Simulation summary

Na2Se3Sn2 (I213, #199) | r2SCAN+rVV10 | modulus of elasticity in shear: 8 GPa | modulus of elasticity: 21 GPa
Pt2S3 (R-3m) | r2SCAN+rVV10 | modulus of elasticity in shear: 39 GPa | modulus of elasticity: 95 GPa
C4SiTi6 (Cmcm, #63) | r2SCAN | modulus of elasticity in shear: 149 GPa | modulus of elasticity: 360 GPa
Ga16Ru7Zr6 (Fm-3m, #225) | r2SCAN | modulus of elasticity in shear: 64 GPa | modulus of elasticity: 168 GPa
Heusler AlMnPd2 | r2SCAN | modulus of elasticity in shear: 42 GPa | modulus of elasticity: 115 GPa
SbSnY2 (Cmcm, #63) | r2SCAN+rVV10 | modulus of elasticity in shear: 38 GPa | modulus of elasticity: 95 GPa
Cu6S8SnW (P-4m2, #115) | r2SCAN | modulus of elasticity in shear: 26 GPa | modulus of elasticity: 70 GPa
CHf4N3 (R-3m, #166) | r2SCAN | modulus of elasticity in shear: 180 GPa | modulus of elasticity: 443 GPa
B8 aluminium arsenide | r2SCAN+rVV10 | modulus of elasticity in shear: 44 GPa | modulus of elasticity: 113 GPa; vs measured: AlAs (F-43m): shear modulus 44 GPa, Young's modulus 116 GPa
Sr2AlNbO6 (strontium aluminum niobate) (Fm-3m, #225) | r2SCAN | modulus of elasticity in shear: 117 GPa | modulus of elasticity: 290 GPa
MgN3Zr2 (Pnma, #62) | r2SCAN | modulus of elasticity in shear: 168 GPa | modulus of elasticity: 404 GPa
IrLi2Si3 (P63/mmc, #194) | r2SCAN | modulus of elasticity in shear: 77 GPa | modulus of elasticity: 192 GPa
Bi2SeS2 (R3m) | r2SCAN+D4 | modulus of elasticity in shear: 20 GPa | modulus of elasticity: 49 GPa
K2Mg2O4Zn (C2/c, #15) | r2SCAN | modulus of elasticity in shear: 36 GPa | modulus of elasticity: 90 GPa
Hf5O36Sr24Ti (P-3, #147) | r2SCAN | modulus of elasticity in shear: 53 GPa | modulus of elasticity: 135 GPa
Sc5SeS4 (R-3m) | r2SCAN | modulus of elasticity in shear: 56 GPa | modulus of elasticity: 142 GPa